According to r2SCAN+rVV10, t-ZrO<sub>2</sub> (P42/nmc) (film constrained in plane to the (101) net of the polar phase, biaxially strained by +2%, in its own energetically favored orientation) has an average Bader charge of Zr of 2.69 e.